DFT results

AgInS2(101) (I-42d) on a CuRhO2(01-12) (R-3m) substrate by r2SCAN+rVV10 with HSE06 band edges => valence band offset of AgInS2 with respect to CuRhO2 0.183 eV, conduction band offset of AgInS2 with respect to CuRhO2 -0.654 eV
rhombohedral Bi2TeS2 (space group R3m, rhombohedral) by r2SCAN+D4 => total magnetic moment per atom 0.00 Bohr magnetons per atom
K2Te(111) (Fm-3m) on a Si(111) (Fd-3m) substrate by r2SCAN+rVV10 with HSE06 band edges => valence band offset of K2Te with respect to Si -0.798 eV, conduction band offset of K2Te with respect to Si 0.867 eV
Fm-3m HfC(100) on Fm-3m Cu(111), fit 4 by r2SCAN+rVV10 => interfacial work of separation 2.48 J m⁻², minimum interfacial distance 2.05 Å, contact potential -0.681 eV
film of a-Nd0.8Sc0.2O1.09N0.27 on GaN by r2SCAN with hybrid band edges (remark: a learned potential made the glass; 4f levels left out) => ΔE_v (barrier for holes) -0.491 eV
ErAs in contact with InP(001) by DFT-r2SCAN => interface energy -0.0398 J m⁻²
Ga2AsP(112) (P-4m2) [zincblende (110)] on a ScPtSb(110) (F-43m) substrate by r2SCAN+rVV10 with HSE06 band edges => valence band offset of Ga2AsP with respect to ScPtSb -0.932 eV, conduction band offset of Ga2AsP with respect to ScPtSb 0.0508 eV
SnSe2/phosphorene vdW heterojunction by r2SCAN+rVV10 (remark: unreliable, as it has next to no gap) => interlayer binding energy per unit area 16.2 meV Å⁻², interlayer distance d 3.44 Å, interlayer dipole step 0.101 eV
orthorhombic KAuGa (space group Pnma, orthorhombic) by DFT-r2SCAN => formation energy -0.26 eV atom⁻¹
NbSi2 in contact with InAlP2(001) by r2SCAN with HSE06 band edges (remark: this method failed a lab check: a barrier's change between two contacts on one III–V crystal; this method failed a lab check: a barrier's change between two nitrides or other such compounds on Si or Ge) => n-type Schottky barrier 1.13 eV, p-type Schottky barrier 1.10 eV
P-6m2 NbN(10-10) on Fm-3m MgO(100) by r2SCAN+rVV10 => minimum interfacial distance 2.07 Å, dipole potential step across the interface 1.76 eV
P63/mmc WS2(0001) on F-43m SiGe(110) by r2SCAN+rVV10 with HSE06 band edges => valence band offset of WS2 with respect to SiGe -0.278 eV, conduction band offset of WS2 with respect to SiGe 0.217 eV
GaP(111)B (F-43m) on a RbHoS2(0001) (R-3m) substrate by r2SCAN+rVV10 with HSE06 band edges (remark: 4f levels left out) => valence band offset of GaP with respect to RbHoS2 0.962 eV, conduction band offset of GaP with respect to RbHoS2 0.0189 eV
monolayer phosphorene/Ti(10-11) by r2SCAN+rVV10 (remark: the sheet didn't stay whole) => unrelaxed work of separation W_sep 6.32 J m⁻², monolayer–substrate separation 1.64 Å, WF of the contact 4.21 eV, vacuum level shift on adding the 2D layer 0.388 eV
Pd(111) coating on antifluorite-type Li2O(111) by r2SCAN+rVV10 with HSE06 band edges => n-type Schottky barrier 5.05 eV
YN(100) (Fm-3m) on a BiVO4(010) (C2/c) substrate by r2SCAN+rVV10 with HSE06 band edges => valence band offset of YN with respect to BiVO4 2.19 eV, conduction band offset of YN with respect to BiVO4 0.117 eV
ZrN(100) (Fm-3m)/Te2SO7(010) (Pmn21) by r2SCAN+rVV10 (remark: this method failed a lab check: work of separation) => interfacial work of separation 1.07 J m⁻²
FeNi on amorphous SiO2 by DFT-r2SCAN (remark: a learned potential made the glass) => effective metal work function 4.36 eV, work function of the metal surface exposed by separating the interface 4.37 eV, unrelaxed work of separation 1.11 J m⁻²
Cr(110) coating on zircon-type HfSiO4(101) by r2SCAN+rVV10 with HSE06 band edges => n-type Schottky barrier 2.99 eV
CaSnO3(0001) (R-3) with a LaCu2(0001) (P6/mmm) overlayer by r2SCAN+rVV10 with HSE06 band edges (remark: this method failed a lab check: a barrier's change between two metals on one substrate) => n-type Schottky barrier -0.593 eV, p-type Schottky barrier 5.40 eV
β-Ga2O3–β-AlInxGa1−xO3 (x = 0.5) heterointerface on β-Al0.75In0.25GaO3(001) by a dielectric-dependent hybrid+SOC (remark: this method failed a lab check: barrier for holes) => valence band offset of β-Ga2O3 with respect to β-AlIn0.5Ga0.5O3 -0.0647 eV
ZnTe(110) (F-43m)/ZrO2(001) (P42/nmc), coincidence cell 2 by r2SCAN+rVV10 => interfacial work of separation 0.323 J m⁻², minimum interfacial distance 2.00 Å, dipole potential step across the interface 0.0488 eV
Pb(111) on TaN(001) (rock salt structure) by r2SCAN+rVV10 => equilibrium interfacial distance d_0 2.75 Å
P63mc MgTe(11-20) on R-3m Sr3P2O8(01-12) by r2SCAN+rVV10 => interfacial work of separation 0.616 J m⁻², minimum interfacial distance 1.94 Å, dipole potential step across the interface 1.55 eV